At the r2SCAN+D3(BJ)-ATM level, the (001) surface of RhBi2 (P21/c) (12.3 Å film) shows a surface energy γ of 0.9 J m⁻². At the DFT (r2SCAN) level, the (110) surface of BaRu2O8 (C2/m) (14.1 Å film) shows a surface energy γ of 0.1 J m⁻². At the DFT (PBEsol) level, the (110) surface of Au5Zn4Ge (P4/mmm) (6.8 Å film) shows a surface energy γ of 0.8 J m⁻². According to hybrid DFT (HSE06), AlAg2BaSe4 (0 0 1) (I222) (12.0 Å thick) (remark: doubtful: it includes the strain energy of another functional's geometry) has a surface energy γ of 0.3 J m⁻².